Calculated properties

Q: What does HSE12s give for a (100) film of Rb2PBr5 (about 12 Å thick (on the ordered crystal's own axes), with I for the outermost Br)?
A: The E_vac − E_VBM is 6.19 eV.

Task: estimate the r2SCAN result for a neutral Mg-site vacancy (site 3 of 3) in Mg₃MoO₆ (R3) (supercell of 70 atoms).
Answer: calculated largest eigenvalue gap in the neighborhood of the Fermi level 2.536 eV and calculated highest occupied to lowest unoccupied eigenvalue gap 0.163 eV

Q: What does SCAN+rVV10 give for a neutral Ag-site vacancy in AgSn₄ (C2/m) (supercell of 30 atoms)?
A: The average DOS within approximately ±0.4 eV of the Fermi level is 0.425 states/eV per atom.

Task: estimate the r2SCAN result for layered perovskite distrontium ruthenate (I4/mmm).
Answer: average DOS within approximately ±0.4 eV of the Fermi level 0.459 states/eV per atom